| compound | space group | system | theory | result | observed |
|---|---|---|---|---|---|
| HgAt | Fm-3m | - | r2SCAN | density of states within about 0.2 eV of the Fermi level 0.625 states/eV per atom; mean Fermi velocity 6.792 10⁵ m/s | - |
| wurtzite ZnO | P63mc | +1.5% shear strain between [11-20] and [1-100] | r2SCAN | hole mass (harmonic mean over directions) 0.579 m_e; energy relative to the unstrained cell 0.363 meV/atom; shear stress 0.570 GPa | unstrained ZnO (wurtzite, P63mc): hole mass 0.59 m_e (single value) |
| ordered Mg₀.₄Cd₀.₆S₀.₆Se₀.₄ | Imm2 | - | r2SCAN | computed smallest direct gap 1.877 eV | - |
| MnCdSi | P4/nmm | lattice fixed to that of MgMnSi | rVV10 | density of states within about 0.2 eV of the Fermi level 0.547 states/eV per atom; spin polarisation near the Fermi level -9.41 %; largest spin moment on one atom 1.774 μB | - |
| Sn₃Co₂Zr₃ | P-62m | - | r2SCAN | formation energy -0.38 eV per atom | - |
| Cd₂MgTe₃ | C2 | shear strain of +3% between the [100] and [010] directions | TASK | computed smallest direct gap 2.104 eV | - |
| In₃S₄ | Cmmm | - | SCAN | density of states within about 0.2 eV of the Fermi level 0.132 states/eV per atom | - |
| Ga2Te3 | Imm2 | - | PBEsol | shear modulus (Hill average) 17.66 GPa; Young's modulus (Hill average) 43.72 GPa; Poisson's ratio (Hill average) 0.238; longitudinal speed of sound in a polycrystal 3.010 km/s; transverse speed of sound in a polycrystal 1.766 km/s; elastic Debye temperature 186.3 K | Ga2Te3 (zinc-blende, F-43m): Debye temperature 245 K (polycrystal, from elastic constants, sound velocities) |